r²SCAN gives low-density amorphous InGaZnO<sub>4</sub> (mass density 4.75 g/cm³) containing an O_i defect (site that relaxes to a peroxide ion in charge state 0, with one O bonded to Zn at 1.96 Å and Ga at 2.13 Å and the second O to Zn at 2.02 Å and In at 2.16 Å) (remark: a learned potential made the glass; not checked against measurements, and a related check on crystals missed; a single hole may be bound too weakly; one site in one model; a lower form of another sort isn't counted) a (2−/−) charge transition level below the CBM of 1.38 eV and a (2−/−) charge transition level above the VBM of 0.20 eV.

r²SCAN predicts that an In atom (bonded to 5 O; 2.93 Å from the defect) at an O vacancy holding two H (charge 0; as two H on metals; the missing O was bonded to 2 In and 1 Zn; nearest metals Zn at 2.0 Å, In at 2.1 Å, Zn at 2.9 Å, In at 3.1 Å and Zn at 3.4 Å) in amorphous InGaZnO_x (In/Ga/Zn molar ratio 2/1/2) (remark: such values missed their lab check, which had only other elements; a learned potential made the glass; includes a lasting rearrangement of the glass) has a C_Q (e²qQ/h) of ¹¹⁵In of -66 MHz and an electric field gradient asymmetry parameter of 0.56.

HSE gives a nitrogen–tin defect pair (N<sub>i</sub>–Sn<sub>Hf</sub>) in m-hafnia (charge 0, spin 1/2, about C1 symmetry, nucleus: O with 1 N at 1.32 Å and 2 Hf at 2.15 to 2.48 Å, part of the defect, 1.32 Å from the atom with the most spin) a ¹⁷O isotropic hyperfine coupling constant of -36.1 MHz, an electron–nuclear dipolar coupling constant T for ¹⁷O (A∥ = A<sub>iso</sub> + 2T) of -64.8 MHz, a nuclear quadrupole coupling constant of ¹⁷O of -9.90 MHz, an asymmetry parameter η of 0.76, a net spin within the atom's Voronoi cell of 0.361 electrons and a site-projected net spin of s character (PAW sphere) of 0.006 electrons.

r²SCAN+rVV10 gives the band of the twist of NH2 bonded to Al and Hf (mixed with the wag of NH2 bonded to Al and Hf; one mode per cell) at the reacting site before the step N-H* + N-Hf(NH2)3* → (N)2Hf(NH2)2* + NH3 (earlier: HfCl4 binds at N-H and loses Cl as HCl, then NH3 replaces the grafted group's Cl with NH2, releasing HCl (three times)) on NH<sub>2</sub>/H-terminated AlN(10-10) (one NH<sub>2</sub> on each surface Al, one H on each surface N) (0.9 nm² surface cell) (remark: not checked against measurements) an infrared intensity per cell for polarization perpendicular to the surface of 27 km/mol.

r²SCAN gives B on Si's site next to Mg on Si's site in α-quartz SiO2 [P3221] (in its lowest form at each charge) (remark: not checked against measurements) a (2−/−) charge transition level above the VBM of 2.38 eV, a d(E<sub>T</sub> − E<sub>V</sub>)/dp, -1/-2 level of -78 meV/GPa and a pressure coefficient of the (-1/-2) transition level relative to the conduction band, as depth below the CBM of 171 meV/GPa.

HSE06 on r²SCAN geometries predicts that an O atom (bonded to 3 Ga; 3.05 Å from the defect) at interstitial H (charge -1; as H on metal; nearest metals Ga at 1.5 Å, Ga at 2.6 Å, Ga at 3.4 Å, Ga at 3.4 Å and Ga at 3.5 Å) in amorphous Ga2O3 (remark: such values missed their lab check; a learned potential made the glass; usually not the lowest form at this charge) has a ¹⁷O NMR quadrupolar coupling parameter C_Q of -5.20 MHz.

RPBE on r²SCAN geometries gives substitutional Re on the Zr site in amorphous Cu<sub>50</sub>Zr<sub>50</sub> (sample mean, one value per site) (remark: not checked against measurements; a learned potential made the glass; only 1 site gave a value) an E<sub>sub</sub> with μ_Re and μ_Zr set to the bulk elements of 0.87 eV.

rev-vdW-DF2 predicts that HI adsorbed on Ru(0001) precovered with 2.9 tmm per nm² (1.02 nm² cell, tmm: trimethylenemethane) (remark: this method missed its lab check on clean surfaces; an adsorbed state may be short-lived; it binds differently on the clean surface) has an E<sub>ads</sub> − E<sub>ads</sub>(clean surface), positive if weaker of 0.57 eV.

LAK on r²SCAN geometries predicts that a Ga atom (neighbours O at 1.87, 1.89, 1.98 and 2.30 Å; nearest metal Ga at 3.13 Å; 1.72 Å from the defect) with the most spin in its sphere at an O vacancy (charge +1; the missing O was bonded to 2 Ga and 1 Zn; nearest metals Ga at 1.7 Å, Ga at 2.5 Å, Zn at 2.6 Å, Ga at 2.9 Å and Ga at 3.5 Å) in amorphous InGaZnO_x (In/Ga/Zn molar ratio 1/4/1) (remark: a learned potential made the glass; it may ionize in a larger cell; this form is never the stable one in HSE06) has a spin-up minus spin-down s-electron count in the atomic PAW sphere of 0.173 electrons, an α minus β p-electron population in the atom's PAW sphere of 0.100 electrons and a n<sub>d</sub>↑ − n<sub>d</sub>↓ in the atom's PAW sphere of -0.001 electrons.

detailed balance with unit sticking on RPBE//rev-vdW-DF2 gives CO/Ti<sub>5</sub>Si<sub>3</sub>(0001) with mixed Si/Ti termination (remark: the same calculation in rev-vdW-DF2 missed its lab check on binding energies; the program warned about an electronic state) a lg(k<sub>des</sub>/s⁻¹) at T = 200 °C of -1.9, a lg(k<sub>des</sub>/s⁻¹) at T = 300 °C of 1.3 and a lg(k<sub>des</sub>/s⁻¹) at T = 400 °C of 3.5.

r²SCAN predicts that an ordered alloy with selenium at a site fraction x = 1/16 on the tungsten sublattice of W (tungsten) [Im-3m, #229] (neutral W<sub>15</sub>Se supercell, space group Pm-3m, uniaxial tension along [100], transverse stresses relaxed) has a lateral strain ε<sub>lat</sub> normal to the plane containing the load axis and [010] at 15% longitudinal tensile strain of -4.7 %, a lateral strain ε<sub>lat</sub> normal to the plane containing the load axis and [010] at 16.2% longitudinal tensile strain of -5.2 % and a lateral strain ε<sub>lat</sub> normal to the plane containing the load axis and [010] at 17.5% longitudinal tensile strain of -5.7 %.

r²SCAN+rVV10 predicts that the etch step (*N)3SiF + CF4(g) → (*N)2SiF2 + *N(CF3) (CF4 breaking the Si-N back bond) on a-Si<sub>3</sub>N<sub>4</sub> (4.3 F nm⁻², 4.3 NH nm⁻²) (Si site, starting coordination 1 F (1.58 Å) + 3 N (1.73, 1.77, 1.80 Å), rupture of the 1.73 Å bond, lateral cell area 1.16 nm²) (remark: this method missed its lab check on barriers; a lower path may exist; a structure isn't fully relaxed; its edge-sharing tetrahedra may be unusually reactive; one patch of a glass that a learned potential made; one site of one small amorphous model; the surface is metastable, as it has a lower form) has an activation energy E<sub>a</sub> with respect to the adsorbed reactant state of 3.64 eV, a ΔE<sub>TS</sub> vs. isolated reactants of 3.33 eV, a backward activation energy E<sub>a</sub>,b of 2.79 eV and an overall energy barrier (largest rise from any state to a later one) of 3.64 eV.

LAK on r²SCAN geometries predicts that a Ga atom (bonded to 4 O at 1.80 to 1.88 Å) (the higher in coupling of 2 such) in amorphous Ga-Zn-O with Ga:Zn = 1:1 (quenched structure 7, no defects) (remark: such values missed their lab check; a learned potential made the glass) has a ⁷¹Ga QCC (C_Q) of 12.7 MHz.

harmonic transition-state theory on optB88-vdW//rev-vdW-DF2 gives the Langmuir–Hinshelwood step cyclo[CCCH<sub>2</sub>CH<sub>2</sub>CCHCH<sub>2</sub>CH<sub>2</sub>](a) + O(a) → cyclo[CCCH<sub>2</sub>CH<sub>2</sub>CCCH<sub>2</sub>CH<sub>2</sub>](a) + OH(a) over Ir(100) (remark: the same calculation in rev-vdW-DF2 missed its lab check on barriers) a common logarithm of the rate constant of the forward reaction in s⁻¹ per site, at 200 °C and unit coverages of 1.6, a common logarithm of the rate constant of the forward reaction in s⁻¹ per site, at 300 °C and unit coverages of 3.6, a common logarithm of the rate constant of the forward reaction in s⁻¹ per site, at 400 °C and unit coverages of 5.0 and a log10 k<sub>b</sub> (s⁻¹ per site, unit coverages) at 300 °C of -0.9.

HSE gives Mn on B's site in BN [F-43m] a nearest-neighbor Mn-N distance (charge state -1) of 1.84 Å and a Δr(Mn) from the lattice site, q = -1 of 0.00 Å.

r²SCAN+rVV10 with HSE06 band edges gives rhodium at the zinc position in ZnTe (zinc telluride) (dopant-favourable growth limit, (Δμ_Rh, Δμ_Zn) = (-0.35, -0.52) eV with respect to the elements) (remark: not checked against measurements) a formation energy at the VBM for charge state +2 of 1.46 eV, a formation energy at the VBM for charge state +1 of 1.45 eV, a formation energy at the VBM for charge state 0 of 1.81 eV, a formation energy at the VBM for charge state -1 of 3.05 eV, a formation energy at the VBM for charge state -2 of 5.29 eV and a defect formation enthalpy with the Fermi energy at midgap of 1.81 eV.